(110)-oriented silicon with hydrogen surface termination outside the reaction site, band of the Si-H stretch of SiH bonded to three Si (3 modes per cell) at the reacting site before the step SiH2Cl* → SiH* + HCl(g) (at two bonded surface atoms (Si-SiH2Cl and Si-H)), 1.3 nm² supercell
functional: r2SCAN+rVV10
remark: not checked against measurements; this method's intensities are noisy on Si and Ge, and weak ones by twofold or more
surface-normal component of the infrared intensity per cell: 23 km/mol

amorphous SiO2 with 4.1 OH/nm², band of the Si-O stretch of OH bonded to Si (the 2nd highest in wavenumber of 3 such; one mode per cell) at the reacting site after the step O-SiHCl2* + H2O → O-SiHCl(OH)* + HCl (earlier: SiHCl3 binds at O-H and loses Cl as HCl), 1.5 nm² supercell
functional: DFT (PBEsol)
remark: not checked against measurements; one small patch, and a learned potential made the glass; the product may have lower forms
surface-normal component of the infrared intensity per cell: 23 km/mol